Calculated properties

Formula & System & Method & Remark & ΔE_B(Ti 2p) relative to the same atom in the defect-free system [eV] \\
\hline
amorphous HfO2 film with TiN(001) top and bottom electrodes & Ti atom (bonded to 4 N at 1.98 to 2.13 Å; 3.5 Å from the defect's centre; in the electrode's outer plane) at Al on N's site (2.6 Å into the amorphous HfO2 from the electrode's outer plane) in a stack & LAK ΔSCF on r²SCAN geometries & atoms' shifts narrowly missed their lab check; one small model of the interface; the stack has a lower, rebuilt form; includes a wider rearrangement of the stack; atoms move off their sites & -0.67 \\